rhombohedral Bi2 Fe1 O6 Sc1 in R3
functional: PBEsol
unit-cell parameter a: 5.644 angstrom
lattice constant c: 14.07 angstrom
mass per unit volume: 7.891 g cm⁻³
average nearest-neighbor distance ⟨dNN⟩: 2.060 angstrom
minimum first-shell coordination distance d_min of Bi: 2.289 angstrom
longest Bi bond length in the first coordination shell: 2.484 angstrom